[r²SCAN] orthorhombic NbWIrPt in Pmmm: volume = 15.5 A^3/atom
[r²SCAN] Na4NdPu3S8 in R-3m: NV (300 K) = 1.7e+21 cm⁻³, E(VB) − E(VB−1) in the spin channel of the valence-band maximum = 0.00 eV, E_VBM − E_VBM(opposite spin) = 1.71 eV
[r²SCAN + spin-orbit coupling] trigonal ordered MoSe1.5S0.5 in P3m1: Eg (r2SCAN+SOC) = 0.84 eV
[r²SCAN] monoclinic Ba3Sr8Ca3 in C2/m: average partial charge on barium by Bader partitioning = 0.42 e, average partial charge on strontium by Bader partitioning = 0.10 e, average partial charge on calcium by Bader partitioning = -0.68 e
[r²SCAN] InRhF6 in R-3: density-of-states mass of conduction electrons = 4.9 mₑ, 300 K effective density of conduction-band states NC = 2.7e+20 cm⁻³, energy separation to the next conduction band = 0.56 eV, mh* = 12 mₑ, density-of-states mass md* for holes = 19 mₑ, NV (300 K) = 2e+21 cm⁻³
[r²SCAN] Sc5Mg4Zn2 in Pbam: density of states at the Fermi energy = 0.87 per eV per atom
[r²SCAN] Y6Al3S14 in P3: bulk modulus under hydrostatic loading = 65.9 GPa
[r²SCAN] trigonal TlPd2S3 in P-3m1: density-of-states mass of conduction electrons = 1.6 mₑ, 300 K effective density of conduction-band states NC = 4.9e+19 cm⁻³, energy separation to the next conduction band = 0.30 eV, mh* = 0.54 mₑ, density-of-states mass md* for holes = 1.8 mₑ, NV (300 K) = 6.1e+19 cm⁻³
[r²SCAN] trigonal LiCrS2 in P-3m1: shear modulus = 44.9 GPa, modulus of elasticity = 110 GPa, transverse contraction ratio = 0.22, mass density = 3.24 g/cm3, bulk modulus under hydrostatic loading = 64.7 GPa, universal anisotropic index = 0.52 [experiment: density 3.26 g/cm³ (ordered NiAs type, X-ray density, X-ray diffraction)]
[r²SCAN+rVV10] C6H8Li2O4 in P-1: C45 = -0.3 GPa, C46 = 1.2 GPa, C56 = -0.1 GPa
[r²SCAN+rVV10] triclinic C14H11N3O2 in P-1: C44 = 6.1 GPa, C55 = 3.3 GPa, C66 = 4.2 GPa, C14 = -0.1 GPa, C15 = 1.1 GPa, C16 = 0.3 GPa
[r²SCAN] orthorhombic TmCoSn in Pnma: C11 = 131 GPa, C12 = 44.5 GPa, C13 = 48.7 GPa, C22 = 175 GPa, C23 = 57.3 GPa, C33 = 125 GPa
[r²SCAN+rVV10] monoclinic K2CeAcSe4 in P2/m: computed energy band gap = 1.07 eV
[r²SCAN] Eu2Tc2O7 in Fd-3m: density of states at the Fermi energy = 0.79 per eV per atom
[r²SCAN] orthorhombic Y4Rh3Zn in Pmmm: principal component of the electric field gradient at the zinc site = -2.57 ×10²¹ V/m², Zn quadrupolar asymmetry parameter ηQ = 0.09, modulus of the zinc nuclear quadrupole coupling e²Qq/h = 7.57 MHz, highest nuclear quadrupole resonance frequency of zinc = 2.27 MHz
[r²SCAN] tetragonal LaCu4P3 in P4/nmm: CIE L* = 76, redness (a*) = 0.00, color parameter b* = -3, CIELAB chroma C* = 3
[r²SCAN] orthorhombic YB3O6 in Ibam: Y 4d electron count per atom (filled states) = 1.0, barycentre of the filled part of the Y 4d band referenced to the valence band edge Ev = -3.28 eV, B 2p electron count per atom (filled states) = 1.1, barycentre of the filled part of the B 2p band referenced to the valence band edge Ev = -5.56 eV, O 2p electron count per atom (filled states) = 4.9, barycentre of the filled part of the O 2p band referenced to the valence band edge Ev = -3.29 eV
[r²SCAN+rVV10] monoclinic K3AcBr6 in P21/c: computed minimum direct energy gap = 5.15 eV, computed band-gap energy (incl. SOC) = 5.03 eV
[r²SCAN] HoHS in P-6m2: electron effective mass m* = 0.30 mₑ
[r²SCAN+rVV10] C4H8Cl2GeO2 in C2/c: formation energy from the elements = -0.46 eV per atom
[r²SCAN+U] tetragonal CdWSbO6 in P42nm: net magnetization = 0.00 μ_B/atom
[r²SCAN] rhombohedral Zr4InC2 in R-3m: Zr 4d electron count per atom (filled states) = 2.9, mean energy of the filled zirconium 4d states measured from the Fermi level = -2.26 eV, In 5s electron count per atom (filled states) = 1.2, mean energy of the filled indium 5s states measured from the Fermi level = -5.31 eV, In 5p electron count per atom (filled states) = 2.2, mean energy of the filled indium 5p states measured from the Fermi level = -2.32 eV
[r²SCAN] monoclinic RbK3Cd2Pb2 in Pm: electron effective mass along b = 0.27 mₑ, effective electron mass at 11° to the [10−1] direction = 0.61 mₑ, effective electron mass at 13° to the [101] direction = 1.8 mₑ
[r²SCAN] CuZnSeS in R3m: S 3p electron count per atom (filled states) = 4.9, mean energy of the filled sulfur 3p states measured from the Fermi level = -3.24 eV
[r²SCAN+rVV10 shifted to the HSE06 gap] orthorhombic PbTe in Cmcm: n∞ = 4.38, optical dielectric constant = 19.2, index of refraction n for 589 nm light = 7.23, birefringence in the long-wavelength limit = 0.986, Δn(589 nm) = 2.693, direct absorption edge (α = 1 μm⁻¹) = 1.46 eV [experiment: PbTe (Fm-3m): refractive index 5.5 (infrared), electronic permittivity 33.4 (5e+17 carriers per cm³, 300 K, p-type)]
[r²SCAN+rVV10 shifted to the HSE06 gap] monoclinic Rb3SmEr2S6 in C2/m (remark: 4f levels left out): direct absorption edge (α = 1 μm⁻¹) = 3.84 eV, computed absorption onset energy minus bandgap = 0.65 eV, direct absorption edge (α = 10 μm⁻¹) = 3.92 eV, coefficient of direct absorption for 589 nm light = 0.00 per μm, η_max of an ideal 0.5 μm thick solar cell (direct transitions only) = 0.2 %
[r²SCAN] tetragonal LaAgAl6 in P4/mmm: CIE L* = 81, redness (a*) = 0.00, color parameter b* = -4, CIELAB chroma C* = 4
[r²SCAN] CaAgAl4 in C2/m: Drude plasma frequency = 4.21 eV, Fermi velocity vF (rms) = 6.10 ×10⁵ m/s, bulk resistivity × electron mean free path = 18.3 ×10⁻¹⁶ Ω m², minimum unscreened plasma frequency = 3.89 eV, largest intraband plasma frequency = 4.41 eV, ρ × λ (best axis) = 16.8 ×10⁻¹⁶ Ω m²
[r²SCAN] orthorhombic CeMnSi2 in Cmcm: ρλ product along the least favorable axis = 41.8 ×10⁻¹⁶ Ω m²
[r²SCAN+rVV10] orthorhombic CsRb2MgCl5 in Immm: electron m* (∥ c) = 0.44 mₑ, electron effective mass along a = 0.46 mₑ, electron effective mass along b = 0.50 mₑ
[r²SCAN] tetragonal CaY3Ag4 in P4/mmm: ρλ product along the least favorable axis = 15.4 ×10⁻¹⁶ Ω m²
[r²SCAN] Zn8Al in I4/mmm: interband ε2 at 0.5 eV = 170, interband ε2 at 0.75 eV = 46, interband ε2 at 1 eV = 18, interband ε2 at 1.25 eV = 8.9, interband ε2 at 1.5 eV = 5.2, interband ε2 at 2 eV = 2.8